Calculated properties

At the r2SCAN level, Mn6HfSi6 [P6/mmm] shows a formation energy from the elements of -0.43 eV per atom. According to r2SCAN, LiCrHfSe4 [P2/m] has a largest local spin moment inside an integration sphere of 2.93 μB. According to r2SCAN, AlCu3La4 [Pmm2] has a ⟨V_Bader⟩(La) of 27.3 Å^3, a ⟨V_Bader⟩(Cu) of 24.3 Å^3 and a ⟨V_Bader⟩(Al) of 26.1 Å^3. At the r²SCAN+U level, Fe3CuSr4O12 [Im-3m] shows a mean atoms-in-molecules (AIM) charge on Sr of 1.64 e, a mean atoms-in-molecules (AIM) charge on Cu of 1.37 e, a mean atoms-in-molecules (AIM) charge on Fe of 1.96 e and a mean atoms-in-molecules (AIM) charge on O of -1.15 e. At the r2SCAN level, the 193Ir Mössbauer resonance in IrNiGe2 [Pmn21] shows an Ir Mössbauer isomer shift with respect to iridium metal of -0.18 mm/s. At the r2SCAN level, CoSrIO6 [P312] shows a formation energy from the elements of -1.41 eV per atom. According to r²SCAN shifted to the HSE06 gap, K3V(O2)4 [I-42m] has a RI at 589 nm (polarization ⊥ c) of 1.78 and an index of refraction for c-polarized light (589 nm) of 1.82. At the r²SCAN+rVV10 level, Sn3LaS6 [P21/m] shows a ⟨V_Bader⟩(La) of 20.2 Å^3, a ⟨V_Bader⟩(Sn) of 18.3 Å^3 and a ⟨V_Bader⟩(S) of 27.2 Å^3. At the r2SCAN level, LaTaSi3 [P63/mmc] shows a formation energy from the elements of -0.64 eV per atom. According to r2SCAN, LiAcOTe [P4/nmm] has an effective mass of electrons of 0.39 m0. At the r2SCAN level, In2Pd2La [I4/mmm] shows a bulk resistivity times mean free path along the axis where the product is largest of 22.7 ×10⁻¹⁶ Ω m². At the r²SCAN+U shifted to the HSE06 gap level, Ni2Hg2OF6 [Fd-3m] shows a long-wavelength limit of the optical refractive index n∞ of 1.83, an ε_inf of 3.33, a refractive index at 589 nm of 1.88, a lowest photon energy with direct absorption coefficient α_dir ≥ 1 μm⁻¹ of 3.38 eV, a theoretical optical absorption onset relative to Eg of 1.27 eV and a lowest photon energy with direct absorption coefficient α_dir ≥ 10 μm⁻¹ of 4.38 eV. According to r2SCAN, Ga5Rh2Y [Immm] has a CIELAB lightness L* of 78, a redness (a*) of 0.00, a colour coordinate b* of 0.00 and a colour coordinate C* (CIELAB) of 0.00. According to r²SCAN+rVV10, C13H9BCl3N [P-1] has a magnitude of the N quadrupole coupling constant of 2.05 MHz and a highest N NQR frequency of 1.94 MHz. According to r2SCAN, Sc5CSe2 [Pbam] has a DOS at the Fermi level of 0.56 per eV per atom. At the r2SCAN level, Ga4Ru5Ta [P4/mmm] shows a closest Ru–Ga contact distance of 2.57 angstrom and a closest Ta–Ru contact distance of 2.66 angstrom. At the r²SCAN+rVV10 shifted to the HSE06 gap level, Rb2CeAg2Te4 [C2/m] shows an index of refraction at 589 nm along a principal axis tilted 10° from a of 2.73, a refractive index n along [010] at λ = 589 nm of 3.02 and an index of refraction at 589 nm almost perpendicular to the ab-plane of 2.88. According to r2SCAN, Al2Pd8Se [P4/mmm] has a bare Drude plasma energy of 2.94 eV, a minimum principal-axis bare plasma energy ħω_p,min of 2.83 eV, a quasi-static Q_LSPR (−ε1/ε2) at 633 nm of 0.45, an opaque-surface solar absorptance α_sol of 35 %, a visible light transmittance of a 10 nm film of 21 % and a width of the hyperbolic frequency range of 0.00 eV. According to r2SCAN, Ni2Nb3Ta [Fmm2] has a real part of the dielectric constant at a wavelength of 633 nm of -6.0 and an imaginary relative permittivity (2nk) at 633 nm of 27. According to r2SCAN, BaGe6 [Cmcm] has a mean atoms-in-molecules (AIM) charge on Ba of 1.31 e and a mean atoms-in-molecules (AIM) charge on Ge of -0.22 e. At the r2SCAN level, PtK3HS2O6Cl2 [Cmc21] shows an effective mass of electrons of 1.40 m0. According to HSE06, ZrCu2RbCl8 [P-1] has a largest unsigned sphere-projected magnetic moment among copper sites of 0.35 μB. According to r²SCAN+rVV10, USc2Cs2Te6 [C2/m] has a closest Sc–Te contact distance of 2.94 angstrom, a closest U–Te contact distance of 3.05 angstrom and a closest Cs–Te contact distance of 3.76 angstrom. According to r2SCAN, YMgRh2 [P4/mmm] has an interband contribution to ε2 at 0.5 eV of 32, an interband contribution to ε2 at 0.75 eV of 26, an interband contribution to ε2 at 1 eV of 21, an interband contribution to ε2 at 1.25 eV of 24, an interband contribution to ε2 at 1.5 eV of 27 and an interband contribution to ε2 at 2 eV of 18. According to r²SCAN+rVV10, PtLa4Se2S [P2/m] has a ⟨V_Bader⟩(La) of 22.8 Å^3, a ⟨V_Bader⟩(Pt) of 34.8 Å^3, a ⟨V_Bader⟩(Se) of 32.9 Å^3 and a ⟨V_Bader⟩(S) of 28.8 Å^3. At the r2SCAN level, Ga2CuNi2 [P4/mbm] (remark: metallic, and in good metals electrons carry most of the heat) shows a B/G of 3.31, a longitudinal sound velocity of 5.10 km s⁻¹, a S-wave velocity VS of 2.37 km s⁻¹, a mean sound velocity vm of 2.67 km s⁻¹, a ΘD of 343 K and a minimum lattice thermal conductivity of 1.0 W m-1 K-1. At the r²SCAN+U level, PtCdCuO4 [Imma] shows an energy above the ground-state hull of 10 meV atom⁻¹, a ρ_calc of 8.42 g cm⁻³ and an energy of formation including the spin-orbit interaction of -0.975 eV per atom. According to r²SCAN+rVV10, C24H12I4N2 [P-1] has an energy above the ground-state hull of 388 meV atom⁻¹, a cohesive energy of 5.23 eV per atom, a ρ_calc of 2.52 g cm⁻³ and an energy of formation including the spin-orbit interaction of 0.214 eV per atom. At the r2SCAN level, Ni2RhSe4 [Imma] shows a N_3d(EF) of Ni in states/(eV·Ni atom) of 0.56, a N_4d(EF) of Rh in states/(eV·Rh atom) of 0.39 and a N_4p(EF) of Se in states/(eV·Se atom) of 0.42. At the r2SCAN level, GaFe3 [Pm-3n] shows a ⟨V_Bader⟩(Fe) of 12.0 Å^3 and a ⟨V_Bader⟩(Ga) of 13.4 Å^3. At the r2SCAN level, PbLiSbS3 [P21/m] shows an effective mass of electrons of 0.32 m0. According to r²SCAN+rVV10, K2Tl2Te2Se [C2/m] has a reflectivity at 450 nm of 25 %, a reflectivity at 550 nm of 37 %, a reflectivity at 633 nm of 49 % and a reflectivity at 650 nm of 49 %.